Calculated properties

GGA-PBEsol gives WV (P4/nmm, No. 129) a DOS within ~0.2 eV of EF of 0.832 states/eV per atom and a ⟨vF⟩ of 5.247 10⁵ m/s.
GGA-PBEsol predicts that a neutral vacancy on the magnesium sublattice in Ag3Pd2Mg3 (P-62m, No. 189) (vs. pure elements, 24 atoms/cell) has a defect formation enthalpy ΔHf of 2.13 eV.
r²SCAN predicts that a neutral vacancy on the titanium sublattice in a sheet of Ti2ZrSe6 (27-atom supercell) (remark: doubtful) has an electron affinity (EA) of 5.23 eV.
r²SCAN gives an atomically thin sheet of Zr3Hf2Se7Te3 (Cm, No. 8) (2 ML) an electron affinity (EA) of 5.03 eV.
GGA-PBEsol gives Na substituting for Mg in MgPt3O6 (Cmmm) (1 in 6) a calculated largest gap near EF of 0.651 eV and a calculated electronic gap between occupied and empty levels of 0.000 eV.
HSE06 predicts that U2AsN2 (P-3m1) has a calculated electronic band gap of 0.00 eV.
HISS predicts that Co2Mo4Nb5Ti (I4mm, No. 107) has a calculated electronic band gap of 0.00 eV.
MACE-MPA-0+D3(BJ) (machine-learned potential) predicts that a bismuth dopant on a sulfur site (site 3 of 3) in monoclinic dicopper tin trisulfide (1 of 18 replaced) has a substitutional energy of 1.81 eV.
r²SCAN predicts that a manganese dopant on a ruthenium site in RuNa4H6 (R-3c, No. 167) (1 of 4 replaced) (remark: doubtful: the run may have ended in a false, metastable or unconverged electronic or spin state) has a calculated largest gap near EF of 0.675 eV and a calculated electronic gap between occupied and empty levels of 0.000 eV.
r2SCAN+rVV10 gives a neutral O vacancy (site 3 of 3) in La2MoO6 (P21/c) (36-atom cell, from the pure elements) (remark: doubtful: it includes the strain energy of another functional's geometry) a defect formation enthalpy ΔHf of 4.36 eV.
PBEsol+SOC gives a (1 0 0) slab of Zn2CoMn (I4/mmm, No. 139) (3.6 Å thick film) a DOS within ~0.2 eV of EF of 0.782 states/eV per atom, a highest spin magnetic moment among all atomic sites of 3.663 μB and a largest magnitude of the atomic orbital moment μL of 0.067 μB.
EAM (force field) predicts that a (1 0 0) slab of Ni6PdPt2 (P42/mnm, No. 136) (15.3 Å thick film) has a surface energy σ of 2.47 J/m^2.